Calculated properties

WC run on cubic AlIrTiMg [F4̄3m, No. 216], +2.4% biaxial strain in the (001) plane, other dimensions held finished: calculated smallest valence-to-conduction band gap at the same k-point = 1.164 eV
r²SCAN+SOC run on tetragonal GaCuMg₄ [I422, No. 97], +1.5% biaxial strain in the (100) plane (remark: doubtful) finished: strain-induced change in total energy = 1.179 meV per atom